{"compound": "amorphous In-Ga oxide (In:Ga = 1:1)", "system": "Ga atom (bonded to 4 O; 2.72 Å from the defect) at interstitial H (charge +1; as a hydroxyl; nearest metals In at 2.5 Å, Ga at 2.5 Å, Ga at 2.7 Å, Ga at 3.1 Å and Ga at 3.1 Å)", "method": "HSE06 on r2SCAN geometries", "remark": "such values missed their lab check; a learned potential made the glass; includes a lasting rearrangement of the glass", "⁷¹Ga C_Q [MHz]": 16.9}
{"compound": "diffusion of the pair of substitutional Mn and a vacancy on Al sites along the Σ5 (310)[001] symmetric tilt grain boundary in L12 Al3Sc", "method": "RPBE", "remark": "not checked against measurements", "E_seg relative to the same defect in bulk Al3Sc (negative = bound) [eV]": -2.04}
{"compound": "chlorinated rutile TiO2(110), with 2.6 terminal Cl and 2.6 bridging Cl per nm²", "system": "O atom (bonded to Ru, and to Ti of the surface; one of 2 alike) of intact adsorbed RuO4, at a coverage of 0.87/nm²", "method": "r2SCAN ΔSCF on r2SCAN+rVV10 geometries", "remark": "not checked against measurements; less sure, as electrons probably drifted into a level that the hole pulls down", "O 1s binding energy shift relative to O bonded to Ru in gas-phase RuO4 [eV]": -1.21, "O 1s BE shift due to final-state effects, referenced to O bound to Ru in RuO4 vapor [eV]": -2.45}
{"compound": "Gd_Hf at the head-to-tail 90° (011) DW in o-Hf0.5Zr0.5O2 (Pca21)", "system": "a twin that exchanges b and c, by the operation (a,c,b), cations ordered in planes that alternate along a, charge -1, defect at (0, 0, 0) of the non-polar parent's cell, one defect per 75 Å² of wall", "method": "r2SCAN on r2SCAN+rVV10 geometries", "remark": "not checked against measurements; the periodic cell distorts the wall's potential step; the wall slides freely from some places; a deeper place may be missing; uncorrected for its images' field, which can attract the wall", "binding energy between defect and domain wall, E_b > 0 for attraction [eV]": 0.068}